Calculated properties

Task: estimate the DFT-PBEsol result for the neutral iodine self-interstitial in SrHOI (P6_3mc) (32-site supercell).
Answer: calculated largest spacing between adjacent energy levels near the Fermi level 2.914 eV and calculated HOMO-LUMO gap 0.232 eV

Task: estimate the HISS result for a (100) slab of KAuBr3 (C2/m) (thickness t = 16.2 Å) (remark: doubtful: it includes the strain energy of another functional's geometry).
Answer: surface energy σ 0.13 J/m²

Q: What does optB86b-vdW give for O substituting for N (next to 5 Ti and 1 Zr) in ZrTi3N4 (Cmmm) (25% O)?
A: The D(E) averaged from about 0.4 eV below to about 0.4 eV above E_F is 0.395 states/eV per atom.

Q: What does DFT (LDA) give for the (11-20) surface of Nb2CuCS2 (P3m1) (5.0 Å film) (remark: doubtful: it includes the strain energy of another functional's geometry)?
A: The surface energy σ is 1.68 J/m².